According to SCAN+rVV10, LuO2 (C2/m) has a calculated largest gap near E_F of 4.248 eV and a calculated energy separation between the highest filled and lowest empty states of 4.248 eV.

At the r2SCAN meta-GGA level, the (100) facet of Al3ZnPt4 (I4/mmm) (4.0 Å thick layer) (remark: doubtful) shows a density of states within about 0.2 eV of the Fermi energy of 0.449 states/eV per atom.

According to HSE06 hybrid DFT, P substituting for S (site 2 of 4) in ZrSn3S6Te2 (Cm) (1 in 12) has a ΔE_sub of 1.30 eV.

According to rMS-RPBEl, Pt_Ni in NiNb3 (Pm-3n) (on 1 of 8 sublattice sites) (remark: doubtful: it includes the strain energy of another functional's geometry) has a ΔE_sub of -1.55 eV.

At the MACE-MPA-0 (machine-learned potential) level, MnCo4AgTe5Se3 (Cm) shows a S-wave velocity of the polycrystalline material of 1.930 km/s and an elastic Debye temperature θ_D of 232.0 K.

At the HISS level, a sheet of In2Ga4Te5Se (Cm) (2 layers) (remark: doubtful) shows an electron affinity (EA) of 3.41 eV.

According to HSE12s, NiCoMo2Si2 (R3m) has a density of states within about 0.2 eV of the Fermi energy of 0.602 states/eV per atom.

According to r2SCAN meta-GGA, Pb_Cu in Cu2MgSiS4 (Pmn2_1) (on 1 of 8 sublattice sites) has an a-axis lattice constant of 7.485 Å, a lattice parameter b of 6.586 Å, a lattice constant c of 6.311 Å, an avg. dopant–NN distance (4 neighbors) of 2.820 Å and a ΔV_atom/V_atom of 4.344 %.

At the r2SCAN+SOC level, Ga_Si in Mo2YSi2C (P4/mmm) (on 1 of 16 sublattice sites) shows a density of states within about 0.4 eV of the Fermi energy of 0.481 states/eV per atom.

According to DFT (PBEsol), Rh2AgSc3Ge3 (Amm2) has an elastic Debye temperature θ_D of 391.5 K.

According to HSE06 hybrid DFT, the (100) surface of BaAlSiF (P4/nmm) (12.6 Å film) has a VBM depth below vacuum of 3.39 eV.

At the DFT (PBEsol) level, neutral Va_S (site 6 of 7) in Zn3Cd5S7Se (P3m1) (48-atom cell, chemical potentials of the pure elements) shows a ΔE_f of 2.41 eV.

At the DFT (PBEsol) level, the (100) facet of CuCo2Ru (I-4m2) (5.3 Å thick layer) shows a vacuum work function of 4.86 eV.

At the r2SCAN meta-GGA level, a neutral Pd vacancy in CaY2Pd (P4/mmm) (32-atom cell) shows a density of states within about 0.4 eV of the Fermi energy of 1.002 states/eV per atom.

According to r2SCAN+SOC, the (110) facet of Ag2W5 (C2/m) (8.7 Å thick layer) has a vacuum work function of 4.58 eV.

According to HISS, the (001) surface of MoAl4 (I4/m) (10.5 Å film) has a density of states within about 0.2 eV of the Fermi energy of 0.230 states/eV per atom.

According to MS1, In2Ca2SrAs4 (C2/m) has an electron effective mass of 0.32 m_0.

At the DFT (PBEsol) level, As_N (site 1 of 4) in TaSr2N3 (C2/c) (on 1 of 12 sublattice sites) shows a ΔE_sub of 1.83 eV.

According to r2SCAN meta-GGA, WMo3C4 (Pmn21) has a density of states within about 0.4 eV of the Fermi energy of 0.197 states/eV per atom.

At the M06-2X level, Pb_Tl in RhTlFr2F6 (Fm-3m) (on 1 of 4 sublattice sites) shows a net spin magnetization integrated over the cell of 1 Bohr magnetons and a maximum atom-resolved spin moment of 0.292 Bohr magnetons.

At the DFT (PBEsol) level, BaHCl2 (P2/m) shows a cell volume per atom of 23.8 Å3/atom.

At the HSE06 hybrid DFT level, K substituting for V in B2 VRu (Pm-3m) (1 in 16) shows a ΔE_sub of 4.88 eV.

According to HSE03, neutral Va_Ca in PbCa2I6 (P-31m) (27-site supercell) (remark: doubtful) has a net spin magnetization integrated over the cell of 0.000 Bohr magnetons.

According to r2SCAN+SOC, neutral Va_Sn (site 2 of 4) in Sn2Ge5 (P1) (28-site supercell) has a density of states within about 0.4 eV of the Fermi energy of 0.245 states/eV per atom.